Task: estimate the r²SCAN result for the Mg-P pair (Mg on Cu's site and P on Cu's site) in Cu [Fm-3m] (108-site supercell, 4.40 Å apart, on lattice sites 4.37 Å apart, sharing 2 host neighbours).
Answer: nearest P–Cu separation 2.51 Å and P off-site displacement 0.02 Å